Computed values

Calculations on SmCd2Ga2 in I4/mmm, #139 with a learned potential, which relaxed it where DFT didn't yield a volume, as a learned potential alone relaxes it of 21.15 Å³ per atom, a formation energy, as a learned potential alone relaxes it of -0.443 eV per atom and an energy above rivals, as a learned potential alone relaxes it of 14 meV per atom. With the learned potential PET-OMATPES, at its own relaxed structure and not DFT's, we obtain for Hf2Ti6Ni9Si2 in P-6m2, #187 a volume, as a learned potential alone relaxes it of 13.23 Å³ per atom, a formation energy, as a learned potential alone relaxes it of -0.527 eV per atom and an energy above rivals, as a learned potential alone relaxes it of 49 meV per atom.